DFT results

r2SCAN predicts that Y2Sc2SnSiO (P4/nmm) has an energy of formation of -1.31 eV per atom.
r²SCAN+rVV10 predicts that Na6Ag4Mg5Si5O20 (I-4) has an energy of formation of -2.40 eV per atom.
r2SCAN predicts that CaMgPt6 (Fm-3m) has an energy of formation of -0.61 eV per atom.
r2SCAN predicts that HgZr4N3 (P63/mmc) has an energy of formation of -1.53 eV per atom.
r2SCAN predicts that Mn4SiP3 (Pm) has an energy of formation of -0.48 eV per atom.
r²SCAN0 gives Sr8Ca7CrO16 (Cm) an energy of formation of -2.96 eV per atom.
r2SCAN predicts that ScAl2Si2 (P-3m1) has an energy of formation of -0.32 eV per atom.
rev-vdW-DF2 predicts that AgZn8Sb16F63 (Cm) has an energy of formation of -2.31 eV per atom.
r²SCAN+rVV10 predicts that Ba5P3 (R-3m) (no spin) has an energy of formation of -1.02 eV per atom.
r2SCAN predicts that Ti2AuC (P4/nmm) has an energy of formation of -0.70 eV per atom.
r²SCAN+rVV10 predicts that Ca2Mg2RuO2 (I4/mmm) has an energy of formation of -1.79 eV per atom.
r2SCAN predicts that ZrGa2Al (I-4m2) has an energy of formation of -0.53 eV per atom.
r2SCAN gives TiW2MnFe5Al3 (I-4m2) an energy of formation of -0.19 eV per atom.
rev-vdW-DF2 gives Ta2CTe2 (P-3m1) an energy of formation of -0.50 eV per atom.
r²SCAN+rVV10 predicts that GeOsSe (Pmn21) has an energy of formation of -0.18 eV per atom.
r2SCAN predicts that CsRu2O6 (Fd-3m) has an energy of formation of -1.22 eV per atom.
r2SCAN gives Al12O17 (P63/mmc) an energy of formation of -3.10 eV per atom.
r2SCAN gives Sr3Ga2Ge4O14 (P321) an energy of formation of -2.33 eV per atom.
r2SCAN predicts that Pt4B (P4/nmm) has an energy of formation of -0.13 eV per atom.
r2SCAN predicts that Ir3Ge7-type Mo3Sb7 (no spin) has an energy of formation of 0.00 eV per atom.
r2SCAN predicts that In16Sn15TeO56 (R-3m) has an energy of formation of -1.73 eV per atom.
r2SCAN predicts that Cs3ErAs2 (Ibam) has an energy of formation of -0.88 eV per atom.
r2SCAN gives RbNaY2O4 (P-6m2) an energy of formation of -2.98 eV per atom.
r²SCAN+rVV10 predicts that GdW17S36 (P-6m2) has an energy of formation of -0.90 eV per atom.
r2SCAN gives YPd2Sn (Fm-3m) an energy of formation of -0.89 eV per atom.
r²SCAN+U predicts that LiCo2O4 (Imma) has an energy of formation of -1.40 eV per atom.
r²SCAN+U+rVV10 predicts that Pb2NiF6 (P-3) has an energy of formation of -2.47 eV per atom.
PBEsol gives Co21Si2C6 (Fm-3m) an energy of formation of -0.09 eV per atom.
r2SCAN predicts that Ag2HgGeSe2S2 (P1) (no spin) has an energy of formation of -0.27 eV per atom.
HSE06 predicts that Sr7BeMn16F48 (Cm) has an energy of formation of -3.23 eV per atom.
r²SCAN+rVV10 predicts that K3BiS4 (I-43m) has an energy of formation of -0.94 eV per atom.
r2SCAN gives CsSc4GeO2Te2 (P4/mmm) an energy of formation of -2.06 eV per atom.